tetragonal RhPt4Au4 in I4/mmm, tetragonal by PET-OMat-S (machine-learned potential) → bulk modulus 189 GPa
monoclinic AlHF2 in C2/c, monoclinic by PET-OMAD-S (machine-learned potential) → bulk modulus 50 GPa
RhAl3 in C2/c by DFT-PBEsol → bulk modulus 128 GPa
monoclinic Ag2B2SSe3 in C2, monoclinic by DFT-PBEsol → bulk modulus 85 GPa